* α-cristobalite SiO2(101) with 4.9 single silanols per nm², reaction La-O-H* + Sn(NMe2)4 → La-O-Sn(NMe2)3* + HNMe2 (next cycle's ligand exchange; following O-H* + LaCp3 → O-La(C5H5)2* + CpH and then O-La(C5H5)2* + H2O → O-La(C5H5)(OH)* + CpH and then O-La(C5H5)(OH)* + H2O → O-La(OH)2* + CpH; the grafted La is bonded to two O and two OH of the surface), 1.63 nm² cell: r2SCAN+rVV10 (remark: the reference surface relaxed to a lower form; the starting fragment isn't quite the equation's) highest occupied level of the slab (before the step, relative to vacuum) -6.93 eV, lowest unoccupied level of the slab (before the step, relative to vacuum) -1.27 eV, change in the cell's outward dipole (at the transition state, from the surface before the step) 0.59 e Å
* dimerized Si0.5Ge0.5(100)-(2×1) with all dimer atoms singly capped by hydrogen, etch step (*Ge)(*Si)(*SiH)Ge(OH) + H2O(g) → (*Si)(*SiH)Ge(OH)2 + *GeH (H2O breaking the Ge-Ge back bond), reactive Ge (initial bond lengths to O, Si, Si, Ge of 1.81, 2.40, 2.47, 2.45 Å), scission of the 2.45 Å bond, 1.22 nm² supercell: r2SCAN+rVV10 (remark: its k-points omit Γ, so the gap may be too wide; one random arrangement of the alloy) highest occupied level of the slab (before the step, relative to vacuum) -5.07 eV, lowest unoccupied level of the slab (before the step, relative to vacuum) -3.41 eV
* a-Si3N4 with 4.3 NH2/nm² and 4.3 NH/nm², etch step (*N)2(*NH)Si(NH2) + HF(g) + H2O(g) → (*N)2(*NH)SiF + H2O(g) + NH3(g) (HF replacing NH2, with H2O as the proton's relay), reacting Si initially has N nearest neighbors at 1.71, 1.71, 1.81 and 1.85 Å and loses its bond to the one at 1.71 Å, 1.16 nm² cell: r2SCAN+rVV10 (remark: its edge-sharing tetrahedra may be unusually reactive; one patch of a glass that a learned potential made; one site of one small amorphous model; the surface is metastable, as it has a lower form) highest occupied level of the slab (after the step, with any gaseous product gone, relative to vacuum) -4.74 eV, lowest unoccupied level of the slab (after the step, with any gaseous product gone, relative to vacuum) -0.88 eV, change in the cell's outward dipole (after the step, with any gaseous product gone, from the surface before the step) -0.15 e Å
* Ge(110) with a single hydrogen atom chemisorbed on each first-layer germanium atom, etch step (*Ge)(*GeH)2Ge(OCH3) + HCl(g) → (*Ge)(*GeH)GeCl(OCH3) + *GeH2 (HCl breaking the Ge-Ge chain bond), computational cell spanning 1.36 nm² in the surface plane: r2SCAN+rVV10 (remark: its k-points omit Γ, so the gap may be too wide) highest occupied level of the slab (before the step, relative to vacuum) -4.85 eV, lowest unoccupied level of the slab (before the step, relative to vacuum) -2.71 eV
* amorphous Si2N2O surface with 1.7 NH2/nm², 3.4 OH/nm² and 3.4 NH/nm², etch step (*N)(*O)2Si(OH) + H2O(g) → (*N)(*O)Si(OH)2 + *OH (H2O breaking the Si-O back bond), Si site, reactant r(Si-O) = 1.62, 1.63, 1.63 Å and r(Si-N) = 1.71 Å, rupture of the 1.63 Å bond, A_cell = 1.18 nm²: r2SCAN+rVV10 (remark: one patch of a glass that a learned potential made; one site of one small amorphous model; the surface is metastable, as it has a lower form) highest occupied level of the slab (before the step, relative to vacuum) -5.75 eV, lowest unoccupied level of the slab (before the step, relative to vacuum) -1.30 eV